{"compound": "SiClN(CH3)2* → N(CH3)2* + SiCl* step on the Si-terminated PtSi(011) surface, indexed with b < a < c", "method": "RPBE//rev-vdW-DF2", "reaction barrier measured from the adsorbed reactant [eV]": 0.62}
{"compound": "Mo", "space_group": "Im-3m", "system": "free-standing 1.27 nm diameter [110] nanowire, 36 atoms per repeat", "method": "r2SCAN", "remark": "this method missed its lab check on elements' work functions", "WF [eV]": 3.87}
{"compound": "slab of Ge(111) whose top-layer atoms are each capped with one H", "system": "etch step (*Ge)3GeH + H2O(g) + H2O(g) → (*Ge)2GeH(OH) + *GeH + H2O(g) (H2O breaking the Ge-Ge back bond, with a second H2O as the proton's relay), cell area 1.25 nm²", "method": "r2SCAN+rVV10", "remark": "its k-points omit Γ, so the gap may be too wide", "slab HOMO energy vs. vacuum before the reaction step [eV]": -4.69, "E_LUMO (slab, before reaction, vs. vacuum) [eV]": -3.21, "vacuum-referenced energy of the slab's highest occupied state after reaction and desorption of any volatile product [eV]": -4.56}
{"compound": "e + SiCl2(THF) → SiCl(THF)⁻ + Cl (gas-phase dissociative attachment, anion as a weakly bound complex of fragments)", "system": "thf: tetrahydrofuran", "method": "r2SCAN-D4//ωB97X-D3(BJ)", "remark": "not checked against measurements", "E_th (thermochemical, 0 K) [eV]": 3.56}